Simulation summary

| Compound | Space group | Case | Method | Surface formation energy [J m⁻²] | lab value |
|---|---|---|---|---|---|
| (001)-oriented monoclinic MnFe2Co2 surface | #12 | film thickness 9.1 Å | PET-OMat-S (machine-learned potential) | 2.74 | - |
| (110)-oriented H4NBr phase IV surface | - | film thickness 5.6 Å | PBEsol | 0.19 | - |
| (100)-oriented orthorhombic TiNbS4 surface | #65 | film thickness 12.5 Å | SevenNet-l3i5 (machine-learned potential) | 0.24 | - |
| (0001)-oriented hcp Ti surface | - | film thickness 11.5 Å | PET-OMat-S (machine-learned potential) | 1.72 | Ti (P63/mmc): mean surface energy = 1.7 J/m² |